compound; case; theory; remark; segregation energy from the fifth atomic layer to the top atomic layer, with that site's H gone to the gas as ½ H2 (negative if favourable) [eV]
H-covered 4H-SiC(11-20); neutral N atom on Si's site, 1.07 nm² cell; HSE06-D3(BJ)//r²SCAN+rVV10; "r2SCAN+rVV10 missed its lab check; the dopant has lost some of that site's bonds"; -3.22